With the Wannier-Mott model (on r2SCAN's masses and permittivity), we obtain for K2AgAuCl6 in C2/m a calculated exciton binding energy Eb accounted for in the optical band gap of 0.06 eV.
With the Wannier-Mott model (on r2SCAN's masses and permittivity), we obtain for BaSe in Cmcm a calculated exciton binding energy Eb accounted for in the optical band gap of 0.10 eV.
With the Wannier-Mott model (on r2SCAN's masses and permittivity), we obtain for α-TiNBr in Pmmn a calculated exciton binding energy Eb accounted for in the optical band gap of 0.06 eV.
With the Wannier-Mott model (on r2SCAN's masses and permittivity), we obtain for SrZn2P2 in P-3m1 a calculated exciton binding energy Eb accounted for in the optical band gap of 0.02 eV.
With the Wannier-Mott model (on r2SCAN's masses and permittivity), we obtain for Si5As3H in C2/m (remark: by the Wannier-Mott model) a calculated exciton binding energy Eb accounted for in the optical band gap of 0.04 eV.
Calculations on perovskite BaHfS3 with the Wannier-Mott model (on r2SCAN's masses and permittivity) (remark: by the Wannier-Mott model) yield a calculated exciton binding energy Eb accounted for in the optical band gap of 0.04 eV.
With the Wannier-Mott model (on r2SCAN's masses and permittivity), we obtain for Ba3SbI3 in Pm-3m (remark: by the Wannier-Mott model) a calculated exciton binding energy Eb accounted for in the optical band gap of 0.09 eV.
Calculations on BaCaAsH in P-6m2 with the Wannier-Mott model (on r2SCAN's masses and permittivity) yield a calculated exciton binding energy Eb accounted for in the optical band gap of 0.07 eV.
With the Wannier-Mott model (on r2SCAN's masses and permittivity), we obtain for LiZn2AlS4 in I-4 a calculated exciton binding energy Eb accounted for in the optical band gap of 0.11 eV.
With the Wannier-Mott model (on r2SCAN's masses and permittivity), we obtain for NbICl3 in Imm2 a calculated exciton binding energy Eb accounted for in the optical band gap of 0.27 eV.
With the Wannier-Mott model (on r2SCAN's masses and permittivity), we obtain for LiZn2InSe4 in Pc a calculated exciton binding energy Eb accounted for in the optical band gap of 0.05 eV.
Calculations on Li2CuGaP2 in P-4m2 with the Wannier-Mott model (on r2SCAN's masses and permittivity) yield a calculated exciton binding energy Eb accounted for in the optical band gap of 0.01 eV.
Calculations on TlLaSe2 in R-3m with the Wannier-Mott model (on r2SCAN's masses and permittivity) (remark: by the Wannier-Mott model) yield a calculated exciton binding energy Eb accounted for in the optical band gap of 0.05 eV.
Calculations on MgGa2S4 in I-4 with the Wannier-Mott model (on r2SCAN's masses and permittivity) (remark: by the Wannier-Mott model) yield a calculated exciton binding energy Eb accounted for in the optical band gap of 0.11 eV.
With the Wannier-Mott model (on r2SCAN's masses and permittivity), we obtain for NaGaSeS in Cc (remark: by the Wannier-Mott model) a calculated exciton binding energy Eb accounted for in the optical band gap of 0.11 eV.
With the Wannier-Mott model (on r2SCAN's masses and permittivity), we obtain for Na2SrSe2 in P-3m1 (remark: by the Wannier-Mott model) a calculated exciton binding energy Eb accounted for in the optical band gap of 0.16 eV.